First-principles data

Task: estimate the r2SCAN meta-GGA result for CaNb2S4 (Pbcm).
Answer: E_form -1.66 eV atom⁻¹